Relaxed structures from a DFT study of an O vacancy near the interface of orthorhombic Hf0.5Zr0.5O2(100) on amorphous Al2O3

They can include metastable forms and reference structures, such as a clean host or a free molecule. Learned potentials proposed many of the starting structures, and made any amorphous part.

A periodic cell (Al108Hf50O361Zr50), relaxed in HSE06:
569
Lattice="11.3553 11.343 0 -11.2586 11.343 0 0 0 24.4208" pbc="T T T"
O -4.147 15.301 0.049
O 7.166 15.305 0.044
O -7.689 8.17 0.12
O 3.608 8.167 0.12
O -3.774 8.666 0.109
O 7.536 8.669 0.103
O -6.826 10.777 0.098
O 4.469 10.777 0.1
O -5.055 12.936 0.093
O 6.255 12.939 0.092
O 1.382 3.387 0.166
O -2.664 6.1 0.18
O 1.428 14.732 0.167
O -6.553 15.834 0.234
O 4.752 15.832 0.232
O -2.634 17.444 0.171
O -1.229 10.067 0.418
O 10.075 10.066 0.393
O -0.142 6.483 0.52
O -9.501 10.985 0.521
O -2.276 13.523 0.499
O 9.048 13.536 0.505
O -0.125 17.796 0.514
O 1.78 10.971 0.555
Zr -4.894 11.107 0.941
Zr 6.407 11.108 0.944
Zr 4.133 6.375 1.049
Zr -9.347 12.975 1.132
Zr 1.953 12.983 1.137
Zr -2.392 15.588 1.148
Zr 4.196 17.724 1.057
Zr -2.436 4.245 1.152
Zr -0.157 19.648 1.23
Zr -0.123 8.29 1.343
Hf 1.081 5.068 1.394
Hf 1.124 16.405 1.417
Hf -3.74 7.214 1.508
Hf -8.061 9.73 1.462
Hf 3.228 9.724 1.462
Hf -1.39 11.951 1.548
Hf -5.72 14.38 1.464
Hf 5.586 14.384 1.462
Hf -3.71 18.556 1.504
Hf 9.919 11.957 1.551
O -7.484 13.173 1.805
O 3.822 13.171 1.803
O -3.156 10.958 1.971
O 8.152 10.964 1.959
O -0.656 4.106 2.103
O -0.615 15.398 2.081
O 1.582 19.955 2.075
O -5.378 6.196 2.237
O 5.904 6.22 2.246
O -1.869 7.927 2.443
O -1.813 19.268 2.419
O 0.413 1.149 2.487
O 2.782 5.648 2.513
O -6.223 10.219 2.466
O 5.088 10.215 2.461
O 0.46 12.485 2.493
O 2.841 16.989 2.522
O -3.957 14.761 2.56
O 7.349 14.759 2.558
O -7.456 8.006 2.738
O 3.788 8.057 2.738
O -5.208 12.566 2.708
O 6.101 12.565 2.704
O 1.618 3.41 2.788
O -2.948 5.667 2.801
O 1.67 14.745 2.785
O -2.905 17.016 2.795
O -0.74 10.27 2.874
O -0.71 21.642 2.879
O 0.355 6.57 3.029
O -4.211 8.554 3.103
O 7.098 8.556 3.098
O 2.654 10.94 3.111
O -8.661 10.956 3.114
O 0.426 17.766 3.091
O -1.862 13.116 3.213
O 9.447 13.136 3.205
O -6.38 15.31 3.205
O 4.926 15.302 3.209
Zr -2.517 9.658 3.701
Zr 8.789 9.657 3.706
Zr -6.913 11.979 3.725
Zr 4.397 11.979 3.719
Zr -0.161 2.899 3.78
Zr 2.099 7.449 3.786
Zr -0.116 14.235 3.78
Zr 2.157 18.775 3.787
Zr -4.723 5.134 3.86
Zr -4.677 16.479 3.86
Hf 3.071 4.087 4.109
Hf -1.436 6.391 4.066
Hf -5.981 8.653 4.088
Hf 5.321 8.658 4.082
Hf -10.504 10.899 4.102
Hf 0.812 10.899 4.088
Hf -3.698 13.188 4.077
Hf 7.61 13.192 4.074
Hf 3.12 15.43 4.112
Hf -1.378 17.715 4.073
O 0.966 8.881 4.621
O -3.572 11.122 4.636
O 7.743 11.129 4.632
O -8.062 13.372 4.63
O 3.242 13.368 4.625
O -1.27 4.363 4.673
O -5.852 6.622 4.707
O 5.451 6.627 4.702
O -1.241 15.689 4.667
O 1.008 20.21 4.655
O 0.157 1.287 5.122
O 2.413 5.821 5.109
O -2.088 8.112 5.097
O -6.611 10.396 5.117
O 4.7 10.398 5.112
O 0.205 12.634 5.125
O 2.467 17.174 5.122
O -2.035 19.45 5.085
O -4.316 14.885 5.178
O 6.995 14.885 5.179
O 1.322 3.546 5.412
O -3.203 5.84 5.378
O -7.744 8.127 5.386
O 3.574 8.13 5.395
O -0.913 10.374 5.447
O -5.443 12.644 5.378
O 5.867 12.645 5.375
O 1.372 14.895 5.41
O -3.159 17.179 5.379
O -0.867 21.716 5.451
O -0.151 6.595 5.78
O -4.676 8.867 5.801
O 6.637 8.872 5.789
O -9.203 11.099 5.829
O 2.106 11.099 5.826
O -2.407 13.383 5.825
O 8.908 13.388 5.819
O 4.405 15.649 5.835
O -6.899 15.652 5.832
O -0.122 17.924 5.804
Zr -2.553 4.093 6.408
Zr 4.23 6.369 6.405
Zr -0.298 8.639 6.403
Zr -4.791 10.904 6.391
Zr 6.516 10.905 6.388
Zr -9.301 13.132 6.405
Zr 2.005 13.131 6.402
Zr -2.509 15.433 6.41
Zr 4.28 17.711 6.408
Zr -0.245 19.977 6.405
Hf 0.965 5.152 6.715
Hf -3.541 7.429 6.714
Hf -8.044 9.702 6.744
Hf 3.265 9.704 6.742
Hf -1.273 11.964 6.723
Hf 10.032 11.965 6.724
Hf -5.762 14.223 6.743
Hf 5.547 14.223 6.745
Hf 1.014 16.492 6.724
Hf -3.493 18.772 6.71
O -0.724 4.005 7.308
O -5.225 6.275 7.258
O 6.08 6.28 7.256
O 1.534 8.608 7.295
O -2.99 10.837 7.319
O 8.316 10.841 7.317
O -7.473 13.075 7.308
O 3.834 13.075 7.306
O -0.677 15.344 7.306
O 1.585 19.948 7.307
O 0.459 1.121 7.728
O 2.73 5.679 7.698
O 0.509 12.464 7.729
O 2.782 17.019 7.706
O -1.773 7.962 7.759
O -6.253 10.213 7.796
O 5.055 10.215 7.792
O -3.995 14.765 7.754
O 7.316 14.766 7.754
O -1.731 19.304 7.759
O -2.854 5.684 7.988
O -7.406 7.964 8.007
O 3.897 7.966 8.011
O -0.66 10.213 8.04
O -5.113 12.504 8.043
O 6.194 12.506 8.042
O -2.808 17.025 7.987
O -0.613 21.555 8.042
O 1.614 3.4 8.057
O 1.662 14.743 8.058
O 0.385 6.311 8.439
O 7.174 8.532 8.447
O 0.436 17.651 8.448
O -4.129 8.528 8.453
O -8.609 10.825 8.498
O 2.698 10.824 8.498
O -1.845 13.125 8.481
O 9.462 13.127 8.48
O -6.352 15.34 8.485
O 4.957 15.337 8.487
Zr -0.19 2.871 9.048
Zr -4.672 5.164 9.011
Zr 2.126 7.388 9.006
Zr -6.862 11.928 9.05
Zr 4.444 11.93 9.048
Zr -0.143 14.213 9.048
Zr -4.625 16.508 9.01
Zr 2.177 18.731 9.01
Zr -2.454 9.719 9.084
Zr 8.851 9.717 9.083
Hf -10.474 10.818 9.299
Hf 0.834 10.819 9.298
Hf 3.108 4.006 9.367
Hf -1.413 6.396 9.353
Hf -5.912 8.579 9.407
Hf 5.393 8.58 9.406
Hf -3.642 13.197 9.419
Hf 7.665 13.198 9.418
Hf 3.157 15.349 9.368
Hf -1.367 17.739 9.352
O -5.916 6.542 9.832
O 5.391 6.543 9.831
O 0.951 8.817 9.924
O -8.045 13.317 9.95
O 3.261 13.317 9.949
O 1.001 20.16 9.928
O -1.216 4.376 10.001
O -3.576 11.178 9.983
O 7.731 11.178 9.982
O -1.171 15.718 10
O 2.465 5.739 10.234
O 2.513 17.081 10.239
O 0.213 1.199 10.295
O 0.261 12.542 10.296
O -4.213 14.941 10.336
O 7.095 14.94 10.338
O -1.994 8.122 10.416
O -1.946 19.465 10.415
O -3.227 5.891 10.546
O -6.551 10.338 10.511
O 4.756 10.339 10.509
O -3.18 17.234 10.545
O -0.985 10.439 10.637
O 10.322 10.439 10.638
O 1.321 3.486 10.723
O -7.767 8.065 10.668
O 3.538 8.066 10.668
O -5.506 12.696 10.723
O 5.8 12.696 10.723
O 1.369 14.828 10.723
O -4.511 8.904 11.007
O 6.797 8.905 11.004
O -0.17 6.621 11.174
O -9.183 10.931 11.197
O 2.123 10.931 11.196
O -2.354 13.373 11.164
O 8.954 13.373 11.164
O -6.884 15.585 11.23
O 4.424 15.584 11.231
O -0.124 17.964 11.175
Zr -9.38 12.906 11.531
Zr 1.927 12.906 11.531
Zr 4.108 6.283 11.638
Zr 4.158 17.625 11.639
Zr -2.677 4.164 11.654
Zr -0.237 8.762 11.651
Zr -4.784 10.865 11.704
Zr 6.522 10.865 11.703
Zr -2.629 15.507 11.653
Zr -0.189 20.104 11.652
Hf 0.802 5.06 11.889
Hf 0.851 16.404 11.889
Hf -3.424 7.421 11.963
Hf -3.377 18.765 11.962
Hf -7.911 9.543 12.12
Hf 3.395 9.543 12.119
Hf -1.247 11.96 12.179
Hf 10.06 11.959 12.179
Hf -5.935 14.076 12.23
Hf 5.372 14.075 12.231
O -5.398 6.85 12.34
O 5.907 6.852 12.339
O -0.852 4.134 12.658
O 2.356 5.935 12.729
O -2.862 10.688 12.717
O 8.444 10.688 12.716
O -0.803 15.477 12.657
O 2.405 17.277 12.731
O 1.51 8.543 12.793
O -7.847 13.327 12.769
O 3.46 13.326 12.769
O 1.559 19.885 12.793
O 0.387 1.651 12.927
O 0.435 12.994 12.927
O -4.158 14.726 12.96
O 7.15 14.726 12.961
O -2.99 5.711 13.098
O -1.623 8.092 13.129
O -0.183 10.36 13.116
O -2.943 17.055 13.096
O -1.576 19.435 13.129
O -0.134 21.702 13.115
O -6.097 9.793 13.185
O 5.209 9.793 13.184
O -5.154 12.254 13.218
O 6.153 12.254 13.217
O -7.487 7.709 13.435
O 3.819 7.709 13.435
O -3.911 8.259 13.833
O 7.394 8.259 13.832
O -1.877 1.982 13.906
Al -0.34 2.99 13.946
O 1.366 3.88 13.915
Al -5.674 7.809 13.891
Al 5.631 7.81 13.89
O -8.431 10.441 13.907
O 2.875 10.442 13.907
O -1.83 13.325 13.905
Al -0.292 14.333 13.945
O 1.415 15.221 13.917
Al 2.112 7.167 14.05
Al -2.627 9.512 14.084
Al 8.678 9.512 14.083
O -6.849 15.148 14.141
O 4.458 15.147 14.143
Al 2.162 18.509 14.051
Al 2.886 2.908 14.196
Al 1.204 9.917 14.201
Al 2.936 14.249 14.198
Al 1.253 21.259 14.199
Al -3.342 14.073 14.361
Al 7.967 14.075 14.363
O 0.315 6.38 14.469
O 0.363 17.723 14.469
Al -3.621 5.75 14.747
Al -1.124 7.363 14.741
Al -3.575 17.093 14.744
Al -1.077 18.706 14.74
O -5.375 6.086 14.792
O 5.931 6.087 14.79
Al -4.854 11.669 14.845
Al 6.452 11.671 14.845
Al -7.088 9.944 15.014
Al 4.217 9.946 15.013
Al 4.475 5.181 15.202
Al 4.524 16.524 15.203
O 1.587 8.428 15.294
O -3.522 10.551 15.273
O 7.784 10.552 15.271
O 1.636 19.771 15.293
O -3.214 4.146 15.414
Al 0.966 4.973 15.405
O 2.758 5.822 15.356
O -1.266 9.059 15.405
O -3.168 15.49 15.41
Al 1.014 16.315 15.405
O 2.806 17.164 15.357
O -1.219 20.402 15.403
O -6.026 8.526 15.494
O 5.279 8.528 15.493
O -4.253 13.151 15.498
O 7.053 13.153 15.497
O -0.502 3.879 15.587
O -10.526 10.974 15.644
O 0.781 10.973 15.647
O -8.915 13.445 15.557
O 2.396 13.44 15.558
O -0.455 15.223 15.586
O -2.38 6.605 15.735
O -2.334 17.948 15.733
O -6.236 11.316 15.813
O 5.07 11.317 15.812
O -8.061 9.928 16.534
O 3.244 9.931 16.533
Al -9.592 12.241 16.514
Al 1.718 12.238 16.517
Al -0.284 9.961 16.598
Al -0.237 21.306 16.593
Al -1.938 3.998 16.655
Al -1.892 15.342 16.651
O 4.447 4.9 16.954
Al -5.178 8.149 17
Al 6.126 8.15 17
Al 2.212 8.638 16.956
Al -3.088 10.305 16.968
Al 8.217 10.306 16.966
O 4.496 16.243 16.956
Al 2.26 19.979 16.955
O 1.166 5.236 17.226
Al -3.925 13.332 17.194
Al 7.382 13.334 17.193
O 1.214 16.574 17.226
O -2.222 2.333 17.268
O -3.443 8.631 17.335
O 7.861 8.631 17.333
O -2.173 13.677 17.264
O -4.653 6.462 17.431
O -1.484 10.907 17.449
O 9.821 10.906 17.448
O -4.607 17.806 17.429
Al 2.921 5.662 17.483
Al -6.961 10.993 17.499
Al 4.346 10.995 17.499
Al 2.968 17.002 17.485
Al -2.746 6.881 17.685
Al -2.701 18.224 17.678
O 0.479 1.381 17.756
O 3.088 7.381 17.78
O 0.719 9.163 17.821
O -3.938 11.643 17.772
O 7.363 11.643 17.767
O 0.531 12.724 17.758
O 3.133 18.72 17.781
O 0.765 20.506 17.815
O -5.958 9.413 17.933
O 5.347 9.416 17.933
O -8.466 11.969 17.86
O 2.841 11.968 17.866
O -4.807 14.572 17.89
O 6.499 14.571 17.896
Al -5.317 16.206 17.909
Al 5.991 16.206 17.911
O -2.319 5.08 17.992
O -2.276 16.422 17.989
Al -1.188 1.21 18.189
Al -1.137 12.555 18.182
O -0.975 7.149 18.273
O -0.93 18.488 18.268
Al 0.214 5.85 18.604
Al 0.261 17.188 18.602
O -6.195 11.637 19.005
O 5.111 11.641 19.006
Al -9.614 12.414 19.181
Al 1.692 12.41 19.186
O 3.101 5.336 19.302
Al 0.047 8.334 19.327
O 3.146 16.677 19.305
Al 0.092 19.674 19.314
O 1.214 6.994 19.499
Al -4.367 11.439 19.482
Al 6.938 11.445 19.479
O 1.258 18.333 19.497
Al -6.314 9.211 19.617
Al 4.992 9.214 19.617
O -3.322 6.805 19.73
O -5.4 16.283 19.675
O 5.906 16.286 19.676
O -3.278 18.147 19.725
O -1.133 2.089 19.768
O 1.663 2.826 19.753
O -0.46 4.718 19.773
Al 3.054 7.238 19.768
O -8.09 9.191 19.845
O -1.087 13.424 19.765
O 1.709 14.166 19.76
O -0.416 16.055 19.769
Al 3.1 18.579 19.768
O -6.32 7.472 19.874
O 4.989 7.475 19.871
O 3.217 9.194 19.853
Al -2.27 5.133 19.965
O -10.78 11.179 19.993
O 0.528 11.17 19.998
Al -2.224 16.472 19.958
O -1.47 8.9 20.149
O -2.523 11.488 20.094
O 8.789 11.496 20.072
O -1.426 20.24 20.145
Al 3.039 3.869 20.243
O -3.193 3.691 20.318
Al -4.997 6.461 20.349
Al 6.306 6.459 20.348
O -6.819 14.172 20.331
O 4.484 14.173 20.331
O -3.142 15.031 20.32
Al 3.083 15.214 20.251
Al 0.065 3.179 20.408
O -4.908 10.008 20.365
O 6.398 10.014 20.365
Al -6.812 12.415 20.448
Al 4.489 12.417 20.448
O -4.47 12.974 20.364
O 6.838 12.974 20.371
Al 0.108 14.517 20.408
O -8.493 11.875 20.513
O 2.811 11.873 20.522
Al -4.993 14.722 20.473
Al 6.312 14.723 20.47
Al -2.68 13.298 20.648
Al 8.63 13.304 20.648
Al -1.067 10.585 20.688
Al 10.239 10.588 20.671
Al -9.253 10.231 20.756
Al 2.049 10.228 20.766
O 0.829 8.924 21.01
O 0.873 20.274 20.981
Al -2.352 19.035 21.149
Al -2.391 7.695 21.163
O -1.987 5.981 21.574
O -1.938 17.329 21.566
O 3.045 7.161 21.809
O 3.084 18.505 21.815
O 2.494 4.281 21.932
O 2.541 15.624 21.943
O -3.565 8.713 22.047
O 7.741 8.71 22.039
O -6.255 11.634 21.972
O 5.044 11.637 21.973
O 0.195 2.747 22.121
O -4.885 6.257 22.084
Al -4.978 10.283 22.118
Al 6.316 10.29 22.116
O 0.238 14.086 22.121
O -4.837 17.6 22.084
O -5.041 14.871 22.286
O 6.259 14.873 22.283
O -8.523 10.086 22.424
O 2.775 10.083 22.438
O -0.996 10.54 22.442
O 10.287 10.553 22.424
O -2.539 13.403 22.416
O 8.769 13.413 22.418
Al 0.316 19.45 22.417
O 0.47 6.355 22.456
Al 0.276 8.115 22.46
O 0.513 17.692 22.451
Al 2.126 5.892 22.634
O -6.011 8.886 22.57
O 5.296 8.888 22.571
Al 2.171 17.235 22.653
Al -7.713 8.543 22.81
Al 3.595 8.541 22.81
Al 1.773 2.967 22.914
O -1.445 7.977 22.887
Al 1.814 14.306 22.916
O -1.397 19.32 22.901
Al -4.713 7.777 23.119
Al 6.595 7.777 23.118
Al -7.62 11.476 23.107
Al 3.682 11.476 23.107
Al -1.242 6.006 23.303
Al -1.203 17.336 23.296
Al -1.132 2.47 23.432
Al -2.45 9.559 23.442
Al 8.842 9.574 23.413
O -3.884 10.855 23.416
O 7.416 10.858 23.404
O -8.539 12.935 23.39
O 2.752 12.924 23.399
Al -3.987 13.843 23.388
Al -1.088 13.803 23.432
Al 7.313 13.849 23.38
Al -5.204 16.329 23.413
Al 6.102 16.331 23.412
O -1.251 4.228 23.797
O -1.226 15.561 23.783
O 0.854 20.273 23.842
Al 0.284 22.011 23.829
O 0.812 8.905 23.916
Al 0.232 10.653 23.865
O -0.174 1.085 24.233
O -0.124 12.43 24.242
O -5.384 6.678 24.338
O 5.919 6.681 24.338
O 2.438 5.805 24.356
O 2.474 17.166 24.379
